compound  symmetry  method  remark  E_f [eV per atom]  measured
W2CuNi  P4/mmm  PBEsol  -  0.22  -
ordered AlP0.2As0.8  I-4m2  PET-OMAD-S+D3(BJ) (machine-learned potential)  -  -0.39  -
ordered Si0.5Ge0.125Sn0.375  P2  PBEsol  -  0.13  -
Sr2AuAg  P4/mmm  LDA  -  -0.48  -
PbMgSSe  C2/m  HSE06  -  -0.95  -
Sc4MgZn3Sn4  Imm2  PBEsol  -  -0.47  -
Mn3Ru  Pm-3m  r²SCAN  doubtful: a missing or small moment may come from starting with too little spin, or none  0.45  -
Zr2Nb2Pd  I4/mmm  PBEsol  -  -0.31  -
MgCu2HfTe4  I-42m  r²SCAN  -  -0.53  -
rock-salt InSe  Fm-3m  HSE06  -  -0.47  InSe (phase not stated): formation enthalpy = -28 kcal/mol (298 K)
Ba3SrHf2S8  C2  WC  doubtful: it includes the strain energy of another functional's geometry  -1.86  -
ZnGa2STe2Se  P1  MS-B86bl  -  -0.47  -
SrSnSe2  Cm  r2SCAN-L  -  -1.35  -
ordered Mg0.6Zn0.4S  R-3m  PBEsol  -  -1.11  -
Rb6Cl2IBr3  C2  rev-vdW-DF2  doubtful: it includes the strain energy of another functional's geometry  -1.98  -
MgHgZn2S4  R3m  PBEsol  -  -0.79  -
RbKNaSb  F-43m  LDA  -  -0.46  -
CaCuAl  P-62m  LDA  -  -0.28  -
CuGe2As3  Cc  MACE-MPA-0 (machine-learned potential)  -  -0.03  -
SrAu2Al3  P6/mmm  AM05  -  -0.53  -
Y3PdCu2  P4/mmm  optB88-vdW  -  -0.51  -
Ga5AlN6  C222  PBEsol  -  -0.73  -
CsHgBrCl2  P21/m  PBEsol  -  -1.23  -
ZnBiS2Cl  C2/m  r²SCAN  -  -0.80  -
RbMgN3O6  R3  r2SCAN+D3(BJ)-ATM  -  -0.98  -
IrPdCuAl  F-43m  WC  -  -0.49  -
HfNbMoN3  P312  r2SCAN+rVV10  -  -1.18  -
CaTiIr2  P4/mmm  RPA@r2SCAN  -  -0.59  -
KCsMg2As2  P4mm  PET-OMAD-S (machine-learned potential)  -  -0.68  -
SnZrF6  Fm-3m  r²SCAN  -  -3.37  -
Ba3GaO5  I4/mcm  MACE-MPA-0 (machine-learned potential)  -  -2.41  -
Sc3O4Br  P4/mmm  rMS-RPBEl  -  -2.94  -